Relaxed structures from a DFT study of Mo substituting for Al at the Σ9 (221)[1-10] symmetric tilt grain boundary in CsCl-type NiAl

They can include metastable forms and reference structures, such as a clean host or a free molecule. Learned potentials proposed many of the starting structures, and made any amorphous part.

A periodic cell (Al83MoNi84), relaxed in r2SCAN with the first 21 atoms held:
168
Lattice="6.075 6.075 0 -6.075 6.075 0 0 0 27.7289" pbc="T T T"
Al -4.05 4.291 0.31
Al 0 4.291 0.31
Al 4.05 4.291 0.31
Ni 0 2.107 1.282
Ni -4.05 6.519 1.345
Ni 0 6.519 1.345
Ni 4.05 6.519 1.345
Ni -2.025 8.182 1.282
Ni 2.025 8.182 1.282
Ni -2.025 4.365 26.165
Ni 2.025 4.366 26.165
Ni 0 10.44 26.165
Ni -4.05 5.968 26.339
Ni 0 5.968 26.339
Ni 4.05 5.968 26.339
Al -2.025 2.268 27.45
Al 2.025 2.268 27.45
Al 0 8.343 27.45
Al 0 0.327 27.491
Al -2.025 6.402 27.491
Al 2.025 6.402 27.491
Al -2.026 5.585 2.281
Al 2.025 5.585 2.282
Al 0 11.665 2.285
Al -2.024 2.736 2.738
Al 2.022 2.736 2.739
Ni -4.051 4.205 2.736
Ni -0.002 4.204 2.74
Ni 4.048 4.205 2.736
Al -0.001 8.816 2.74
Ni -0.002 1.593 3.67
Ni -2.025 7.668 3.657
Ni 2.022 7.668 3.656
Al -4.051 6.263 4.005
Al -0.001 6.266 4.002
Al 4.048 6.262 4.005
Ni -2.021 4.82 4.532
Ni 2.017 4.82 4.532
Ni -0.001 10.887 4.536
Al -0.001 3.527 5.041
Al -2.03 9.602 5.032
Al 2.026 9.601 5.031
Ni -2.025 2.173 5.428
Ni 2.022 2.173 5.428
Ni -0.002 8.247 5.436
Al -2.028 6.883 5.946
Al 2.025 6.882 5.947
Al -0.001 0.801 5.96
Ni -4.044 5.535 6.403
Ni -0.002 5.549 6.412
Ni 4.043 5.536 6.404
Al -2.027 4.191 6.912
Al 2.023 4.191 6.912
Al -0.002 10.272 6.925
Ni -0.003 2.837 7.399
Ni -2.032 8.911 7.381
Ni 2.027 8.911 7.379
Al -4.052 7.578 7.819
Al -0.002 7.579 7.834
Al 4.047 7.579 7.82
Ni -0.003 0.159 8.41
Ni -2.023 6.219 8.35
Ni 2.018 6.219 8.35
Al -4.059 4.865 8.796
Al -0.003 4.866 8.784
Al 4.052 4.867 8.797
Ni -2.025 3.557 9.3
Ni 2.021 3.556 9.3
Ni -0.003 9.615 9.32
Al -0.003 2.151 9.802
Al -2.015 8.215 9.769
Al 2.009 8.216 9.768
Ni -4.044 6.885 10.12
Ni 4.037 6.887 10.122
Ni -0.003 6.848 10.158
Al -2.038 5.601 10.875
Al 2.032 5.601 10.875
Mo -0.002 11.66 10.893
Ni -4.049 4.113 11.113
Ni 4.044 4.113 11.113
Ni -0.002 4.152 11.097
Al -2.019 2.815 11.648
Al 2.013 2.813 11.647
Al -0.003 8.888 11.665
Ni -0.004 1.743 12.349
Ni -2.036 7.802 12.325
Ni 2.03 7.802 12.323
Ni -4.069 6.221 12.435
Ni 4.063 6.22 12.437
Ni -0.003 6.215 12.474
Al -0.003 3.84 13.593
Al -2.035 5.772 13.633
Al 2.029 5.773 13.633
Al -2.018 9.902 13.596
Al 2.012 9.901 13.596
Al -0.003 11.824 13.627
Al -4.064 7.882 14.181
Al -0.004 7.887 14.191
Al 4.058 7.882 14.181
Ni -2.037 3.996 15.158
Ni 2.031 3.996 15.159
Ni -4.048 5.651 15.223
Ni -0.003 5.654 15.204
Ni 4.042 5.652 15.223
Ni -0.003 10.066 15.172
Al -0.003 0.507 16.143
Al -2.024 6.586 16.157
Al 2.019 6.585 16.158
Al -0.002 3.36 16.61
Ni -4.05 7.966 16.609
Ni -0.001 7.961 16.617
Ni 4.047 7.966 16.609
Al -2.023 9.43 16.627
Al 2.019 9.43 16.626
Ni -2.027 4.501 17.533
Ni 2.024 4.5 17.533
Ni -0.001 10.582 17.545
Al -4.053 5.906 17.877
Al -0.002 5.905 17.88
Al 4.048 5.906 17.877
Ni -0.002 1.283 18.397
Ni -2.028 7.353 18.41
Ni 2.023 7.354 18.41
Al -2.029 2.569 18.911
Al 2.025 2.568 18.911
Al -0.002 8.643 18.914
Ni -0.001 3.921 19.305
Ni -2.025 10.001 19.314
Ni 2.023 10.002 19.314
Al -2.026 5.284 19.826
Al 2.022 5.284 19.826
Al -0.002 11.363 19.83
Ni -4.05 6.621 20.281
Ni -0.001 6.621 20.285
Ni 4.047 6.621 20.281
Al -0.002 1.902 20.782
Al -2.027 7.977 20.786
Al 2.022 7.977 20.786
Ni -2.028 3.254 21.27
Ni 2.023 3.255 21.27
Ni -0.002 9.331 21.273
Al -4.052 4.591 21.712
Al -0.002 4.589 21.709
Al 4.047 4.591 21.712
Ni -2.027 5.947 22.234
Ni 2.02 5.947 22.234
Ni -0.003 12.023 22.233
Al -4.052 7.298 22.659
Al -0.003 7.297 22.661
Al 4.047 7.298 22.659
Ni -0.002 2.539 23.172
Ni -2.027 8.613 23.174
Ni 2.022 8.613 23.174
Al -2.027 3.954 23.647
Al 2.024 3.954 23.647
Al -0.002 10.03 23.648
Ni -4.052 5.31 24.028
Ni -0.002 5.308 24.027
Ni 4.047 5.31 24.028
Al -0.002 0.497 24.748
Al -2.026 6.572 24.748
Al 2.023 6.571 24.748
Ni -4.053 8.039 24.964
Ni -0.003 8.039 24.964
Ni 4.047 8.039 24.964
Al -0.001 3.272 25.512
Al -2.026 9.348 25.513
Al 2.024 9.347 25.513

A slab (Al83MoNi84), relaxed in r2SCAN with the first 21 atoms held:
168
Lattice="6.075 6.075 0 -6.075 6.075 0 0 0 39.63" pbc="T T F"
Ni -2.024 4.349 16.581
Ni 2.026 4.349 16.581
Ni 0.001 10.424 16.581
Ni -4.049 5.957 16.733
Ni 0.001 5.957 16.733
Ni 4.051 5.957 16.733
Al -2.024 2.251 17.849
Al 2.026 2.251 17.849
Al 0.001 8.326 17.849
Al 0.001 0.313 17.891
Al -2.024 6.388 17.891
Al 2.026 6.388 17.891
Al -4.049 4.27 18.435
Al 0.001 4.27 18.435
Al 4.051 4.27 18.435
Ni 0.001 2.087 19.417
Ni -2.024 8.162 19.417
Ni 2.026 8.162 19.417
Ni -4.049 6.499 19.472
Ni 0.001 6.499 19.472
Ni 4.051 6.499 19.472
Al 0.004 0.611 6.496
Al -2.021 6.686 6.496
Al 2.029 6.686 6.496
Ni -4.046 8.021 7.013
Ni 0.004 8.021 7.013
Ni 4.054 8.021 7.013
Al 0.003 3.305 7.236
Al -2.022 9.38 7.236
Al 2.029 9.38 7.236
Ni -2.021 4.578 7.86
Ni 2.029 4.578 7.86
Ni 0.004 10.653 7.86
Al -4.047 5.936 8.208
Al 0.003 5.936 8.208
Al 4.053 5.936 8.208
Ni 0.003 1.226 8.837
Ni -2.022 7.3 8.837
Ni 2.028 7.3 8.837
Al -2.023 2.575 9.283
Al 2.027 2.575 9.283
Al 0.002 8.65 9.283
Ni 0.003 3.941 9.694
Ni -2.022 10.016 9.694
Ni 2.028 10.016 9.694
Al -2.023 5.277 10.21
Al 2.027 5.277 10.21
Al 0.002 11.352 10.21
Ni -4.048 6.619 10.672
Ni 0.002 6.619 10.672
Ni 4.052 6.619 10.672
Al 0.002 1.907 11.177
Al -2.023 7.982 11.177
Al 2.027 7.982 11.177
Ni -2.024 3.258 11.645
Ni 2.026 3.258 11.645
Ni 0.001 9.333 11.645
Al -4.049 4.591 12.102
Al 0.001 4.591 12.102
Al 4.051 4.591 12.102
Ni -2.025 5.954 12.623
Ni 2.025 5.954 12.624
Ni 0 12.029 12.623
Al -4.049 7.307 13.047
Al 0.001 7.307 13.047
Al 4.051 7.307 13.047
Ni 0 2.54 13.568
Ni -2.025 8.615 13.568
Ni 2.025 8.615 13.568
Al -2.024 3.953 14.038
Al 2.026 3.953 14.038
Al 0.001 10.028 14.038
Ni -4.051 5.317 14.409
Ni 0 5.316 14.409
Ni 4.049 5.316 14.409
Al 0 0.492 15.147
Al -2.025 6.566 15.147
Al 2.025 6.567 15.147
Ni -4.05 8.033 15.359
Ni 0 8.033 15.359
Ni 4.05 8.033 15.359
Al 0.001 3.279 15.898
Al -2.024 9.354 15.898
Al 2.026 9.354 15.898
Al -2.025 5.569 20.413
Al 2.026 5.572 20.41
Al 0.002 11.644 20.413
Al -2.023 2.72 20.874
Al 2.026 2.718 20.874
Ni -4.05 4.187 20.87
Ni 0 4.188 20.866
Ni 4.049 4.188 20.866
Al 0 8.795 20.874
Ni 0.003 1.572 21.797
Ni -2.027 7.648 21.796
Ni 2.025 7.653 21.797
Al -4.049 6.244 22.143
Al 0 6.248 22.133
Al 4.052 6.248 22.133
Ni -2.025 4.798 22.666
Ni 2.026 4.799 22.655
Ni 0.001 10.873 22.666
Al 0 3.51 23.165
Al -2.024 9.585 23.165
Al 2.026 9.585 23.175
Ni -2.022 2.151 23.574
Ni 2.025 2.153 23.576
Ni -0.002 8.226 23.574
Al 0.004 0.788 24.092
Al -2.028 6.863 24.092
Al 2.026 6.866 24.087
Ni -0.004 5.532 24.529
Ni 4.055 5.532 24.53
Ni -4.049 5.526 24.559
Al 2.025 4.183 25.031
Al -2.027 4.173 25.05
Al 0.002 10.248 25.051
Ni 0.007 2.825 25.519
Ni -2.032 8.9 25.518
Ni 2.025 8.888 25.533
Al -4.05 7.56 25.984
Al -0.007 7.557 25.976
Al 4.057 7.557 25.976
Ni 0.014 0.122 26.506
Ni -2.038 6.197 26.506
Ni 2.026 6.202 26.491
Al -4.05 4.846 26.941
Al -0.009 4.861 26.909
Al 4.059 4.861 26.91
Ni -2.024 3.535 27.442
Ni 2.025 3.572 27.407
Ni -0.001 9.61 27.442
Al 0.003 2.126 27.886
Al -2.028 8.202 27.885
Al 2.025 8.189 27.903
Ni -4.049 6.839 28.318
Ni -0.014 6.833 28.302
Ni 4.065 6.833 28.303
Al 2.026 5.586 29.036
Al -2.035 5.562 29.082
Al 0.011 11.637 29.083
Ni 0 4.127 29.213
Ni 4.053 4.127 29.213
Ni -4.048 4.084 29.267
Al 2.026 2.832 29.706
Al -2.011 2.793 29.786
Al -0.013 8.867 29.786
Ni 0.04 1.697 30.352
Ni -2.064 7.772 30.35
Ni 2.026 7.779 30.393
Ni -4.049 6.12 30.646
Ni -0.012 6.197 30.613
Ni 4.064 6.195 30.614
Al -0.014 3.757 31.665
Al -2.008 9.831 31.665
Mo 2.026 9.902 31.797
Al 2.026 5.891 31.876
Al -2.003 6.016 31.983
Al -0.018 12.09 31.983
Al -4.049 7.923 32.216
Al 0.135 7.85 32.331
Al 3.917 7.851 32.33
Ni -2.047 3.975 33.092
Ni 2.027 3.981 33.131
Ni 0.026 5.547 33.12
Ni 4.027 5.547 33.12
Ni 0.024 10.05 33.093
Ni -4.048 5.703 33.223

A slab (Al83MoNi84), relaxed in r2SCAN with the first 21 atoms held:
168
Lattice="6.075 6.075 0 -6.075 6.075 0 0 0 39.63" pbc="T T F"
Ni -2.024 4.349 16.581
Ni 2.026 4.349 16.581
Ni 0.001 10.424 16.581
Ni -4.049 5.957 16.733
Ni 0.001 5.957 16.733
Ni 4.051 5.957 16.733
Al -2.024 2.251 17.849
Al 2.026 2.251 17.849
Al 0.001 8.326 17.849
Al 0.001 0.313 17.891
Al -2.024 6.388 17.891
Al 2.026 6.388 17.891
Al -4.049 4.27 18.435
Al 0.001 4.27 18.435
Al 4.051 4.27 18.435
Ni 0.001 2.087 19.417
Ni -2.024 8.162 19.417
Ni 2.026 8.162 19.417
Ni -4.049 6.499 19.472
Ni 0.001 6.499 19.472
Ni 4.051 6.499 19.472
Al 0.003 0.609 6.496
Al -2.022 6.684 6.496
Al 2.028 6.684 6.496
Ni -4.047 8.02 7.013
Ni 0.003 8.02 7.013
Ni 4.053 8.02 7.013
Al 0.003 3.303 7.236
Al -2.022 9.378 7.236
Al 2.028 9.378 7.236
Ni -2.022 4.577 7.86
Ni 2.028 4.577 7.86
Ni 0.003 10.651 7.86
Al -4.048 5.935 8.208
Al 0.002 5.935 8.208
Al 4.052 5.935 8.208
Ni 0.002 1.224 8.837
Ni -2.023 7.299 8.837
Ni 2.027 7.299 8.837
Al -2.024 2.574 9.283
Al 2.026 2.574 9.283
Al 0.001 8.649 9.283
Ni 0.002 3.94 9.694
Ni -2.023 10.014 9.694
Ni 2.027 10.014 9.694
Al -2.024 5.276 10.21
Al 2.026 5.276 10.21
Al 0.001 11.351 10.21
Ni -4.048 6.618 10.672
Ni 0.002 6.618 10.672
Ni 4.051 6.618 10.672
Al 0.001 1.906 11.177
Al -2.024 7.981 11.177
Al 2.026 7.981 11.177
Ni -2.024 3.257 11.645
Ni 2.026 3.257 11.645
Ni 0.001 9.332 11.645
Al -4.049 4.59 12.102
Al 0.001 4.59 12.102
Al 4.051 4.59 12.102
Ni -2.025 5.953 12.623
Ni 2.025 5.953 12.623
Ni 0 12.028 12.624
Al -4.05 7.306 13.047
Al 0 7.306 13.047
Al 4.05 7.306 13.047
Ni 0 2.539 13.568
Ni -2.025 8.614 13.568
Ni 2.025 8.614 13.568
Al -2.025 3.952 14.038
Al 2.025 3.952 14.038
Al 0 10.027 14.038
Ni -4.051 5.315 14.409
Ni -0.001 5.315 14.409
Ni 4.049 5.315 14.409
Al 0 0.491 15.147
Al -2.025 6.566 15.147
Al 2.025 6.566 15.147
Ni -4.051 8.033 15.359
Ni -0.001 8.033 15.359
Ni 4.049 8.033 15.359
Al 0.001 3.278 15.898
Al -2.024 9.353 15.898
Al 2.026 9.353 15.898
Al -2.024 5.576 20.417
Al 2.025 5.576 20.417
Al 0.001 11.65 20.41
Al -2.027 2.723 20.871
Al 2.027 2.724 20.871
Ni -4.049 4.191 20.867
Ni -0.001 4.193 20.868
Ni 4.048 4.191 20.867
Al 0 8.795 20.873
Ni 0 1.588 21.793
Ni -2.026 7.655 21.802
Ni 2.025 7.655 21.802
Al -4.051 6.252 22.137
Al 0 6.25 22.143
Al 4.051 6.252 22.136
Ni 0 10.868 22.649
Ni -2.03 4.809 22.673
Ni 2.03 4.81 22.673
Al 0 3.521 23.165
Al -2.025 9.592 23.168
Al 2.024 9.591 23.168
Ni -2.029 2.161 23.57
Ni 2.027 2.161 23.57
Ni -0.001 8.228 23.576
Al 0 0.795 24.068
Al -2.024 6.867 24.098
Al 2.023 6.867 24.098
Ni -4.051 5.533 24.545
Ni 4.049 5.533 24.544
Ni -0.001 5.524 24.552
Al -0.001 10.255 25.033
Al -2.026 4.182 25.065
Al 2.024 4.182 25.065
Ni -0.001 2.827 25.497
Ni -2.024 8.906 25.519
Ni 2.022 8.906 25.519
Al -4.045 7.572 25.973
Al -0.001 7.552 25.979
Al 4.042 7.572 25.973
Ni -0.001 0.144 26.438
Ni -2.019 6.211 26.522
Ni 2.016 6.211 26.523
Al -4.047 4.858 26.934
Al -0.002 4.868 26.945
Al 4.043 4.858 26.935
Ni -0.002 9.608 27.403
Ni 2.033 3.549 27.477
Ni -2.036 3.55 27.476
Al -0.002 2.13 27.86
Al -2.021 8.235 27.884
Al 2.017 8.235 27.884
Ni -4.031 6.854 28.301
Ni 4.027 6.854 28.301
Ni -0.002 6.903 28.353
Al -0.002 11.663 28.831
Al -2.003 5.54 29.059
Al 2.001 5.54 29.058
Ni 0 4.059 29.224
Ni -4.058 4.131 29.314
Ni 4.057 4.131 29.316
Al -2.056 2.737 29.817
Al 2.054 2.737 29.818
Al 0 9.024 29.799
Ni -0.001 1.605 30.319
Ni -1.891 7.701 30.274
Ni 1.89 7.701 30.275
Ni 0 6.088 30.637
Ni -3.983 6.246 30.603
Ni 3.981 6.247 30.603
Mo 0 11.401 31.465
Al -0.001 3.786 31.601
Al -2.178 9.572 31.779
Al 2.178 9.574 31.777
Al -2.084 6.016 32.027
Al 2.083 6.015 32.029
Al 0 7.811 32.264
Al -1.549 1.636 32.393
Al 1.546 1.634 32.393
Ni -1.919 3.893 33.046
Ni 1.917 3.891 33.046
Ni -4.164 5.431 33.051
Ni 4.165 5.431 33.051
Ni -0.001 5.557 33.116
Ni 0 9.93 33.24

A slab (Al83MoNi84), relaxed in r2SCAN with the first 21 atoms held:
168
Lattice="6.075 6.075 0 -6.075 6.075 0 0 0 39.63" pbc="T T F"
Ni -2.024 4.349 16.581
Ni 2.026 4.349 16.581
Ni 0.001 10.424 16.581
Ni -4.049 5.957 16.733
Ni 0.001 5.957 16.733
Ni 4.051 5.957 16.733
Al -2.024 2.251 17.849
Al 2.026 2.251 17.849
Al 0.001 8.326 17.849
Al 0.001 0.313 17.891
Al -2.024 6.388 17.891
Al 2.026 6.388 17.891
Al -4.049 4.27 18.435
Al 0.001 4.27 18.435
Al 4.051 4.27 18.435
Ni 0.001 2.087 19.417
Ni -2.024 8.162 19.417
Ni 2.026 8.162 19.417
Ni -4.049 6.499 19.472
Ni 0.001 6.499 19.472
Ni 4.051 6.499 19.472
Al -0.029 0.631 6.48
Al -2 6.705 6.48
Al 2.023 6.687 6.478
Ni -0.003 7.993 7.011
Ni 4.049 7.993 7.01
Ni -4.052 8.055 6.978
Al -0.001 3.301 7.245
Al -2.028 9.375 7.245
Al 2.023 9.355 7.244
Ni -2.033 4.564 7.845
Ni 2.024 4.59 7.832
Ni 0.004 10.64 7.847
Mo -4.051 5.931 8.092
Al 0.002 5.932 8.226
Al 4.044 5.934 8.226
Ni -0.013 1.253 8.85
Ni -2.015 7.329 8.849
Ni 2.023 7.286 8.825
Al -2.033 2.576 9.286
Al 2.023 2.59 9.27
Al 0.004 8.652 9.287
Ni -0.012 3.949 9.708
Ni -2.016 10.025 9.708
Ni 2.023 9.991 9.714
Al -2.039 5.278 10.2
Al 2.023 5.269 10.207
Al 0.01 11.354 10.201
Ni -4.051 6.616 10.598
Ni 0.002 6.616 10.682
Ni 4.045 6.616 10.682
Al 0.003 1.908 11.18
Al -2.031 7.983 11.18
Al 2.023 7.974 11.18
Ni 2.024 3.259 11.649
Ni -2.025 3.251 11.658
Ni -0.002 9.326 11.658
Al -4.051 4.6 12.101
Al -0.003 4.591 12.104
Al 4.05 4.591 12.105
Ni -2.022 5.95 12.624
Ni 2.024 5.953 12.62
Ni -0.006 12.025 12.624
Al -4.051 7.3 13.027
Al -0.001 7.305 13.053
Al 4.049 7.305 13.053
Ni 0 2.541 13.571
Ni -2.026 8.615 13.57
Ni 2.024 8.62 13.569
Al -2.023 3.958 14.043
Al 2.025 3.955 14.037
Al -0.003 10.033 14.043
Ni -4.051 5.322 14.409
Ni 0.002 5.32 14.41
Ni 4.045 5.321 14.41
Al -0.002 0.492 15.147
Al -2.023 6.567 15.147
Al 2.025 6.568 15.149
Ni -4.051 8.03 15.345
Ni 0 8.037 15.361
Ni 4.048 8.037 15.36
Al 0.002 3.281 15.9
Al -2.026 9.355 15.899
Al 2.026 9.357 15.899
Al -2.024 5.568 20.411
Al 2.026 5.568 20.41
Al 0.001 11.643 20.411
Al -2.025 2.718 20.875
Al 2.025 2.719 20.876
Ni -4.051 4.187 20.867
Ni -0.001 4.187 20.866
Ni 4.049 4.187 20.867
Al 0 8.793 20.875
Ni -0.001 1.573 21.795
Ni -2.026 7.648 21.796
Ni 2.024 7.647 21.796
Al -4.05 6.245 22.135
Al 0 6.245 22.135
Al 4.05 6.245 22.135
Ni -2.026 4.794 22.661
Ni 2.024 4.795 22.66
Ni 0 10.869 22.661
Al 0 3.507 23.167
Al -2.026 9.582 23.167
Al 2.025 9.581 23.167
Ni -2.026 2.149 23.573
Ni 2.024 2.149 23.573
Ni -0.001 8.224 23.573
Al -0.001 0.787 24.09
Al -2.026 6.862 24.09
Al 2.024 6.862 24.09
Ni -4.051 5.527 24.538
Ni -0.002 5.528 24.538
Ni 4.049 5.528 24.538
Al -2.026 4.174 25.044
Al 2.023 4.175 25.044
Al -0.002 10.249 25.044
Ni -0.001 2.82 25.522
Ni -2.027 8.895 25.522
Ni 2.023 8.895 25.522
Al -4.052 7.556 25.976
Al -0.002 7.556 25.977
Al 4.048 7.556 25.977
Ni -0.001 0.123 26.499
Ni -2.026 6.198 26.499
Ni 2.024 6.198 26.499
Al -4.052 4.853 26.919
Al -0.002 4.853 26.919
Al 4.047 4.853 26.919
Ni -2.027 3.546 27.432
Ni 2.023 3.545 27.431
Ni -0.002 9.62 27.432
Al -0.003 2.119 27.889
Al -2.028 8.194 27.889
Al 2.022 8.194 27.889
Ni -4.053 6.825 28.304
Ni -0.002 6.825 28.304
Ni 4.047 6.825 28.304
Al -2.027 5.575 29.068
Al 2.023 5.575 29.068
Al -0.002 11.65 29.068
Ni -4.051 4.114 29.227
Ni -0.001 4.114 29.227
Ni 4.049 4.114 29.227
Al -2.027 2.794 29.747
Al 2.023 2.794 29.747
Al -0.002 8.869 29.747
Ni -0.002 1.706 30.372
Ni -2.027 7.781 30.372
Ni 2.023 7.781 30.372
Ni -4.051 6.183 30.623
Ni -0.001 6.183 30.623
Ni 4.049 6.183 30.623
Al -0.002 3.77 31.683
Al -2.027 9.845 31.683
Al 2.023 9.845 31.684
Al -2.026 5.974 31.944
Al 2.024 5.974 31.944
Al -0.001 12.049 31.944
Al -4.052 7.879 32.301
Al -0.002 7.879 32.302
Al 4.048 7.879 32.301
Ni -2.027 3.998 33.12
Ni 2.023 3.998 33.119
Ni -4.05 5.571 33.133
Ni -0.001 5.571 33.133
Ni 4.049 5.572 33.133
Ni -0.002 10.073 33.119

A slab (Al83MoNi84), relaxed in r2SCAN with the first 21 atoms held:
168
Lattice="6.075 6.075 0 -6.075 6.075 0 0 0 39.63" pbc="T T F"
Ni -2.024 4.349 16.581
Ni 2.026 4.349 16.581
Ni 0.001 10.424 16.581
Ni -4.049 5.957 16.733
Ni 0.001 5.957 16.733
Ni 4.051 5.957 16.733
Al -2.024 2.251 17.849
Al 2.026 2.251 17.849
Al 0.001 8.326 17.849
Al 0.001 0.313 17.891
Al -2.024 6.388 17.891
Al 2.026 6.388 17.891
Al -4.049 4.27 18.435
Al 0.001 4.27 18.435
Al 4.051 4.27 18.435
Ni 0.001 2.087 19.417
Ni -2.024 8.162 19.417
Ni 2.026 8.162 19.417
Ni -4.049 6.499 19.472
Ni 0.001 6.499 19.472
Ni 4.051 6.499 19.472
Al 0.003 0.609 6.497
Al -2.022 6.684 6.497
Al 2.028 6.684 6.497
Ni -4.047 8.019 7.014
Ni 0.003 8.019 7.014
Ni 4.053 8.019 7.014
Al 0.002 3.303 7.236
Al -2.023 9.378 7.236
Al 2.027 9.378 7.236
Ni -2.022 4.576 7.86
Ni 2.028 4.576 7.86
Ni 0.003 10.651 7.86
Al -4.048 5.935 8.209
Al 0.002 5.935 8.209
Al 4.052 5.935 8.209
Ni 0.002 1.224 8.837
Ni -2.023 7.299 8.837
Ni 2.027 7.299 8.837
Al -2.024 2.573 9.284
Al 2.026 2.573 9.283
Al 0.001 8.648 9.283
Ni 0.002 3.939 9.694
Ni -2.023 10.014 9.694
Ni 2.026 10.014 9.694
Al -2.024 5.276 10.211
Al 2.026 5.276 10.211
Al 0.001 11.351 10.211
Ni -4.049 6.617 10.672
Ni 0.001 6.617 10.672
Ni 4.051 6.617 10.672
Al 0.001 1.906 11.177
Al -2.024 7.981 11.177
Al 2.026 7.981 11.177
Ni -2.024 3.256 11.645
Ni 2.025 3.257 11.645
Ni 0.001 9.332 11.645
Al -4.049 4.59 12.103
Al 0.001 4.59 12.102
Al 4.05 4.59 12.103
Ni -2.025 5.953 12.623
Ni 2.024 5.953 12.623
Ni -0.001 12.028 12.624
Al -4.05 7.305 13.047
Al 0 7.306 13.047
Al 4.05 7.306 13.048
Ni 0 2.539 13.568
Ni -2.025 8.614 13.568
Ni 2.025 8.614 13.568
Al -2.025 3.952 14.038
Al 2.025 3.952 14.038
Al 0 10.027 14.038
Ni -4.051 5.315 14.409
Ni -0.001 5.315 14.409
Ni 4.049 5.315 14.409
Al 0 0.491 15.147
Al -2.025 6.566 15.147
Al 2.025 6.566 15.147
Ni -4.051 8.033 15.359
Ni -0.001 8.032 15.359
Ni 4.05 8.033 15.359
Al 0.001 3.279 15.898
Al -2.024 9.353 15.898
Al 2.026 9.353 15.898
Al -2.025 5.577 20.412
Al 2.026 5.577 20.412
Al 0.001 11.652 20.418
Al -2.025 2.723 20.871
Al 2.025 2.723 20.872
Ni -4.052 4.192 20.869
Ni -0.001 4.192 20.865
Ni 4.051 4.191 20.868
Al 0 8.799 20.87
Ni -0.001 1.583 21.806
Ni -2.024 7.659 21.799
Ni 2.023 7.658 21.798
Al -4.05 6.254 22.139
Al 0 6.254 22.133
Al 4.05 6.254 22.138
Ni -2.026 4.805 22.659
Ni 2.026 4.805 22.659
Ni 0 10.886 22.676
Al 0 3.522 23.166
Al -2.024 9.595 23.17
Al 2.023 9.595 23.169
Ni -2.023 2.165 23.573
Ni 2.021 2.164 23.574
Ni -0.001 8.234 23.571
Al -0.001 0.8 24.098
Al -2.03 6.871 24.085
Al 2.027 6.872 24.085
Ni -4.055 5.537 24.549
Ni -0.001 5.54 24.536
Ni 4.052 5.538 24.549
Al -2.027 4.19 25.042
Al 2.023 4.19 25.042
Al -0.002 10.248 25.067
Ni -0.002 2.851 25.525
Ni -2.041 8.898 25.512
Ni 2.036 8.899 25.511
Al -4.059 7.571 25.978
Al -0.002 7.574 25.972
Al 4.053 7.571 25.977
Ni -0.003 0.129 26.508
Ni -2.039 6.214 26.491
Ni 2.034 6.214 26.491
Al -4.059 4.855 26.93
Al -0.003 4.893 26.931
Al 4.053 4.855 26.929
Ni -2.015 3.567 27.425
Ni 2.01 3.566 27.425
Ni -0.004 9.606 27.501
Al -0.003 2.138 27.881
Al -2.022 8.209 27.892
Al 2.016 8.209 27.892
Ni -4.057 6.856 28.301
Ni -0.003 6.915 28.313
Ni 4.053 6.855 28.3
Al -2.014 5.587 29.035
Al 2.008 5.587 29.035
Al -0.003 11.647 29.032
Ni -4.019 4.091 29.244
Ni -0.002 4.131 29.244
Ni 4.015 4.091 29.244
Al -1.997 2.808 29.737
Al 1.992 2.807 29.738
Mo -0.003 8.957 29.986
Ni -2.1 7.727 30.348
Ni 2.095 7.727 30.35
Ni -0.004 1.673 30.357
Ni -4.061 6.116 30.607
Ni 4.055 6.115 30.606
Ni -0.002 6.268 30.602
Al -0.003 3.742 31.676
Al -2.068 9.782 31.727
Al 2.063 9.783 31.727
Al -2.02 5.908 31.925
Al 2.015 5.908 31.925
Al -0.002 11.981 31.902
Al -4.082 7.826 32.272
Al 4.077 7.826 32.271
Al -0.002 7.791 32.432
Ni -0.003 10.017 33.035
Ni -2.005 3.938 33.115
Ni 1.999 3.938 33.114
Ni -4.049 5.541 33.131
Ni 4.046 5.542 33.13
Ni -0.002 5.519 33.151
